{"compound": "Mn3Pd4", "space_group": "C2/m", "method": "PET-OMat-S (machine-learned potential)", "remark": "not the ground state", "bulk modulus [GPa]": 116}
{"compound": "SrBr2", "space_group": "R-3m", "method": "PET-OMat-S+D3(BJ) (machine-learned potential)", "bulk modulus [GPa]": 15}
{"compound": "Cd4GeSiO8", "space_group": "P2/m", "method": "MACE-MPA-0 (machine-learned potential)", "bulk modulus [GPa]": 154}
{"compound": "CdZnSi2As4", "space_group": "I-4, #82", "method": "PBEsol", "bulk modulus [GPa]": 71}
{"compound": "GaMo4GeC2", "space_group": "P-6m2, #187", "method": "MACE-MPA-0 (machine-learned potential)", "bulk modulus [GPa]": 188}
{"compound": "Na4KCl5", "space_group": "Immm, #71", "method": "PET-OMAD-S+D3(BJ) (machine-learned potential)", "bulk modulus [GPa]": 27}
{"compound": "B4SbAs3", "space_group": "P-43m, #215", "method": "PBEsol", "bulk modulus [GPa]": 129}
{"compound": "Al3Te2", "space_group": "R-3m, #166", "method": "PBEsol", "bulk modulus [GPa]": 55}
{"compound": "ZnHgSe2", "space_group": "P6_3mc, #186", "method": "r²SCAN", "bulk modulus [GPa]": 56}
{"compound": "GaBa2O4", "space_group": "I4/mmm, #139", "method": "PBEsol", "bulk modulus [GPa]": 98}
{"compound": "C42H24N16Se2", "space_group": "P-1, #2", "method": "rVV10", "bulk modulus [GPa]": 14}
{"compound": "NiPt2Co3Fe2", "space_group": "Pmm2, #25", "method": "EAM (force field)", "bulk modulus [GPa]": 225}
{"compound": "Al5PdY", "space_group": "P4/mmm, #123", "method": "PET-OMat-S (machine-learned potential)", "bulk modulus [GPa]": 86}
{"compound": "Ti8AgNiPt2", "space_group": "P2/m, #10", "method": "EAM (force field)", "bulk modulus [GPa]": 121}
{"compound": "Nb3MoAl2B2", "space_group": "P3m1", "method": "PBEsol", "bulk modulus [GPa]": 169}
{"compound": "Cr3Te2Se2", "space_group": "C2/m, #12", "method": "r²SCAN", "bulk modulus [GPa]": 54}